Computed values

1. Cu3Au-type Pt3In: r2SCAN formation energy from the elements -0.4 eV atom⁻¹
2. Al5N2As3 in I-4m2: r2SCAN formation energy from the elements -0.7 eV atom⁻¹